Compound  Case  Theory  Remark  Core-level O 1s binding-energy shift (relative to O bonded to H and C in gaseous EtOH) [eV]
aminated monoclinic HfO2(001), with 3.8 bridging NH2 and 3.8 bridging OH per nm²  O atom (bonded to H and C, and to Hf of the surface; accepting an H bond from N, donating an H bond to O) of intact adsorbed EtOH, coverage 0.95 per nm²  HSE06 ΔSCF on r²SCAN+rVV10 geometries  not checked against measurements; the surface is metastable, as it has a lower form  -0.81